Simulation summary

crystal; space group; case; theory; remark; result
Pd3Te2; R32; (0001) slab, 5.3 Å film; PET-OMat-S (machine-learned potential); -; surface formation energy 0.77 J m-2
Sc2Pd5Au5; C2/m; V_Au^× center (next to 2 Au, 8 Pd and 2 Sc), 36-atom cell, from the pure elements; TM; doubtful: it includes the strain energy of another functional's geometry; E_f 2.11 eV